Nb2GaC(0001) [P63/mmc] on Bi2Te2Se(0001) [R-3m] / r²SCAN+rVV10 (remark: this method failed a lab check: work of separation) / work of separation (WoS) 2.24 J/m2